Simulation summary

MgMo2O4 (space group Fd-3m, no. 227), pressure: 6 GPa | DFT-PBEsol | DOS within ~0.4 eV of EF: 0.450 states/eV per atom
Ca2Zn2SiAl (space group P-6m2, no. 187) | DFT-PBEsol | average volume per atom: 20.7 Å^3/atom
GeGa2O4 (space group Ama2, no. 40), (010) plane strained biaxially by -2% | DFT-PBEsol | average volume per atom: 14.2 Å^3/atom
Rb2TaSBr5 (space group I4mm, no. 107), at the lattice parameters of Cs2TaSBr5 | rev-vdW-DF2 | calculated band gap: 1.67 eV
SnSi7 (space group R3, no. 146), (0001) plane strained biaxially by +4.5% | SCAN0 | E_strained − E_unstrained: 40.03 meV/atom | average in-plane stress (tensile positive): 7.170 GPa
CsKRb2Mg4As4 (space group I4mm, no. 107) | DFT-PBEsol (remark: doubtful) | mean high-frequency relative permittivity: 7.091 | static refractive index n(0) averaged over directions: 2.663
FrLuTe2 (space group P63/mmc, no. 194) | DFT-r2SCAN | calculated band gap: 1.70 eV
Rh3Al5 (space group Cmm2, no. 35) | PET-MAD-S 1.6 (machine-learned potential) | formation energy from the elements: -0.74 eV/atom
ScCo2Sn (space group Fm-3m, no. 225), (001) in-plane biaxial strain of +3%, no out-of-plane cell relaxation | PET-OMat-S (machine-learned potential) (remark: without LO-TO splitting) | highest-frequency Γ mode without LO–TO splitting: 244 cm^-1
KSrRhF6 (space group P312, no. 149), (11-20) plane strained biaxially by +0.5% | DFT-r2SCAN | E_strained − E_unstrained: 0.146 meV/atom | average in-plane stress (tensile positive): 0.282 GPa
Ga4N3As (space group P3m1, no. 156) | GFN1-xTB (tight binding) | average volume per atom: 15.7 Å^3/atom
B4PAsSb2 (space group Amm2) | DFT-r2SCAN (remark: without LO-TO splitting) | highest-frequency Γ mode without LO–TO splitting: 702 cm^-1